Calculated properties

Hf5Zn [#189]
functional: HSE
lowest optical phonon frequency at Γ (imaginary shown as negative): 53.15 cm⁻¹